* (-111)-oriented monoclinic HfO2 after surface hydroxylation (2.3 × 10¹⁴ terminal and 2.3 × 10¹⁴ bridging OH groups/cm²), surface O atom (bonded to 2 H and Hf; donating an H bond to O; 0.4 Å above the adsorbate-free surface's top heavy atom) beside reacted HCOOH (split into CHO2 (on Hf) and H (on O)), coverage 0.76 per nm²: r2SCAN+rVV10 (remark: other products may be lower) shortest bond length O-H 0.97 Å, longest bond length O-H 1.01 Å, bond length O-Hf 2.28 Å, hydrogen-bond length from H to its acceptor (donated to O) 1.65 Å